Computed values

VTlF<sub>2</sub>(11-20) surface (R-3m, no. 166), thickness t = 4.9 Å by HSEsol → largest atomic spin magnetic moment 2.420 μ_B
TiMnO<sub>4</sub>(100) surface (I-4m2, no. 119), thickness t = 5.6 Å by hybrid DFT (HSE06) → largest atomic spin magnetic moment 2.520 μ_B